{"formula": "vacancy-ordered double perovskite K2SnBr6", "sg": "Fm-3m", "case": "fixed K2SeBr6 cell", "xc": "HSE06@PBE", "calculated Eg [eV]": 2.1}